First-principles data

the study of adsorption in the RPA (on RPBE's orbitals and r2SCAN+rVV10's structures) predicts that the AgIn₃As₂S₂(0 0 1) surface [P4̄m2, tetragonal] (sites: 1) has a CO adsorption energy E_ads calculated within the random-phase approximation (RPA) of 0.09 eV.
r2SCANh gives Mg₁₆HfTi₇O₃₂ [C2, monoclinic] a volume of 10.8 Å³/atom.
r2SCAN, with faces that a learned potential relaxed and DFT didn't predicts that Li3Ga(BO3)2 [P-1] has an E_form of a 5 nm particle from MLFF-relaxed slabs not re-relaxed in DFT of -2.376 eV/atom.
r2SCAN predicts that VMnP₂ [Pmc2₁, orthorhombic] has a volume of 13.9 Å³/atom.
r2SCAN+rVV10 predicts that La₂GaGe₂ [C2/m, monoclinic] has a shear modulus G of 44 GPa and a modulus of elasticity of 110 GPa.
r2SCAN+U predicts that Ba₄CaCu₂Cr₄F₂₈ [C2, monoclinic] (remark: the magnetic order is undecided) has a magnetic moment per atom of 0.21 μB/atom.
r2SCAN+D4 gives LaS₃ [Cmcm, orthorhombic] a bulk modulus of 51 GPa.
r2SCAN gives Ti₃NbAl₂ [P3̄m1, trigonal] a magnetic moment per atom of 0.00 μB/atom.
r2SCAN predicts that the ScGa₇Nb₈O₃₂(2 0 1̄) surface [Cm, monoclinic] has a surface energy per unit area of 0.71 J/m2.
r2SCAN predicts that Ba12Al14O33 [I-4] has a density ρ of 4.18 g/cm3, an E_hull (compound itself excluded from the hull) of 47 meV/atom and a cohesive energy E_c of 6.06 eV/atom.
r2SCAN gives Fe8Ni [R-3] a shear modulus G of 75 GPa and a modulus of elasticity of 199 GPa.
r2SCAN predicts that Zn₂InPN₄ [Pmn2₁, orthorhombic] has a volume of 11.5 Å³/atom.
r2SCAN gives a neutral vacancy on the Zn sublattice in Sr₅Pt₂Zn₅ [C2/m, monoclinic] (Zn-rich growth conditions) a ΔE_f of 0.52 eV.
r2SCAN gives the Cd₂SiTe₄(2 1 1) surface [I4̄2m, tetragonal] a surface energy per unit area of 0.30 J/m2.
r2SCAN predicts that YCu₆Al₆ [Immm, orthorhombic] has a shear modulus G of 85 GPa and a modulus of elasticity of 208 GPa.
r2SCAN predicts that Hf₂GaGe [P2₁/m, monoclinic] has a formation energy of -0.70 eV/atom.
r2SCAN+D4 predicts that Y₄Ir₂NCl [R3̄m, rhombohedral] (spin-restricted) has a volume of 21.2 Å³/atom.
r2SCAN gives CaPb(BO₃)₂ [R3̄, rhombohedral] (spin-restricted) a density ρ of 5.20 g/cm3 and a cohesive energy E_c of 5.76 eV/atom.
PBEsol gives scheelite SrWO4 [I41/a] a density ρ of 6.44 g/cm3 and an E_hull (compound itself excluded from the hull) of -93 meV/atom. Experiment gives SrWO4 (I41/a) a density of 6.35 g/cm³ (scheelite, calculated from X-ray cell).
r2SCAN gives Zn₇Be₈OsS₁₆ [P1, triclinic] a magnetic moment per atom of 0.00 μB/atom.
HSE06 predicts that ordered Cd₀.₇₅Zn₀.₂₅Te [I4̄2m, tetragonal] has a valence-band N_v*K* at the HSE06 level of 1.5, a HSE06 hole effective mass along the lightest direction of 0.51 m₀, a largest principal hole effective mass (HSE06) of 0.53 m₀, a minimum same-k energy spacing between the topmost valence band and the next near the valence band maximum in HSE06 of 0.01 eV, an assured hole Fermi surface complexity factor (HSE06) of 1.5 and an assured DOS mass m_d* for holes from HSE06 of 0.69 m₀.
r2SCAN predicts that the CaIrO₃(0 1 0) surface [Pnma, orthorhombic] (remark: on the O side of (010), with the saddle 0.12 eV below the gas) has a H₂ dissociation barrier starting from the gas-phase molecule at the r2SCAN level of 0 eV.
r2SCAN predicts that Sr₃Ge₂O₇ [I4/mmm, tetragonal] has a magnetic moment per atom of 0.00 μB/atom.
HSE06 gives AgMg₂InTe₄ [I4̄2m, tetragonal] a calculated band gap E_g of 2.03 eV.